Within rev-vdW-DF2, a parallel bilayer of SnS2 on GaS midway between AbbA BcA and AbbA CaB stacking (sites lettered from the bottom, anions in capitals, strained to a common lattice) (remark: not checked against measurements) is found to have an electrostatic potential difference (vacuum above minus vacuum below) of -40.7 mV. Within optB86b-vdW, a bilayer of WSSe (Se-W-S from the bottom) on MoSSe (S-Mo-Se from the bottom) midway between AbA BaB and AbA CbC stacking (stacking written from the bottom layer up, anion sites capitalized, lattice mismatch fully accommodated by strain) (remark: not checked against measurements) is found to have an electrostatic potential difference (vacuum above minus vacuum below) of 53.1 mV. bilayer α-In₂Se₃ with AbBcA BaCcB stacking (tetrahedral sides facing away from each other) (under a normal load of 0.5 GPa, stacking sequence read from the bottom, uppercase = anion) was studied in rev-vdW-DF2 (remark: not checked against measurements; a layer's own planes slip at some shifts, so it may keep its form only by symmetry), where its electrostatic potential difference (vacuum above minus vacuum below) equals 37.9 mV, its wavenumber of the rigid-layer shear mode equals 14.5 cm⁻¹, its rigid-layer breathing mode frequency equals 24.9 cm⁻¹ and its average electrostatic potential at the top-layer atoms relative to the bottom-layer atoms equals 38.2 mV. a 5-layer stack of BN in Ab Bc Ab Bc Ca stacking (stacking order: bottom → top, anions: uppercase) was studied in HSE06-D3(BJ) on r2SCAN+rVV10 geometries (remark: not checked against measurements), where its electrostatic potential difference (vacuum above minus vacuum below) equals 227.4 mV and its perpendicular 2D polarization P⊥ (positive from bottom to top) equals 2.013 pC/m. Within HSE06-D3(BJ) on r2SCAN+rVV10 geometries, a 3-layer WSe₂ slab with the stacking sequence AbA BcB CaC (stacking order: bottom → top, anions: uppercase) (remark: not checked against measurements) is found to have an electrostatic potential difference (vacuum above minus vacuum below) of -88.9 mV and a perpendicular 2D polarization P⊥ (positive from bottom to top) of -0.787 pC/m. a bilayer of H-WSTe (Te-W-S from the bottom) on MoSe2 in AbA AcA stacking (stacking written from the bottom layer up, anion sites capitalized, lattice mismatch fully accommodated by strain) was studied in rev-vdW-DF2 (remark: not checked against measurements), where its electrostatic potential difference (vacuum above minus vacuum below) equals -1299.8 mV. Within optB86b-vdW, a parallel bilayer of SnSe2 on ZrSe2 midway between AbC AbC and AbC BcA stacking (stacking written from the bottom layer up, anion sites capitalized, lattice mismatch fully accommodated by strain) (remark: not checked against measurements) is found to have an electrostatic potential difference (vacuum above minus vacuum below) of -17.1 mV. Within HSE06-D3(BJ) on r2SCAN+rVV10 geometries, a 5-layer stack of MoS2 in AbA BcB CbC AcA CbC stacking (stacking order: bottom → top, anions: uppercase) (remark: not checked against measurements) is found to have an electrostatic potential difference (vacuum above minus vacuum below) of -49.8 mV and a perpendicular 2D polarization P⊥ (positive from bottom to top) of -0.441 pC/m.